r²SCAN predicts that Ca3Y3ScS8 [R-3m] (remark: metallic, and in good metals electrons carry most of the heat) has a bulk over shear modulus of 1.51, a longitudinal sound speed of 6.26 km/s, a transverse sound speed of 3.71 km/s, a mean sound speed of 4.11 km/s, a Debye temperature of 431 K and a minimum lattice thermal conductivity of 0.94 W/(m K). r2SCAN+rVV10 shifted to the HSE06 gap gives Fr2Cd2Te2S [C2/m, no. 12] a refractive index at 589 nm (nearly perpendicular to the ab plane) of 2.50, a refractive index at 589 nm (at 4° from a) of 2.52 and a refractive index at 589 nm (along b) of 2.67. r²SCAN predicts that Y2CuSn4 [Amm2, no. 38] has a mean interband ε2 from 800 to 2500 nm of 38. r2SCAN+U gives MnGa2AsO8 [Cmmm, no. 65] a plasma frequency of 1.55 eV, a rms Fermi velocity of 1.61 ×10⁵ m/s, a resistivity times mean free path of 34.8 ×10⁻¹⁶ Ω m², a lowest plasma frequency of 1.28 eV, a highest plasma frequency of 1.98 eV and a resistivity times mean free path along best axis of 22.2 ×10⁻¹⁶ Ω m². r²SCAN gives Na6CeO5 [I4mm, no. 107] a hole mass (in the ab plane) of 2.4 m_e and a hole mass (along c) of 34 m_e. r2SCAN+rVV10 predicts that Ag3NpBr8 [R-3m, no. 166] has a net magnetic moment of 0.17 μB per atom. r²SCAN predicts that Sr2Rh3PdGe4 [P-4m2, no. 115] has a mean Bader basin volume (Sr) of 17.4 Å³, a mean Bader basin volume (Rh) of 21.3 Å³, a mean Bader basin volume (Pd) of 20.0 Å³ and a mean Bader basin volume (Ge) of 17.8 Å³. r²SCAN gives CaNiZnSi2 [I-4m2] a field gradient Vzz (Ca) of 0.41 ×10²¹ V/m², a field gradient's asymmetry (Ca) of 0.00, a quadrupole coupling size (Ca) of 0.408 MHz, a highest NQR line (Ca) of 0.088 MHz, a field gradient Vzz (Ni) of 0.46 ×10²¹ V/m² and a field gradient's asymmetry (Ni) of 0.00.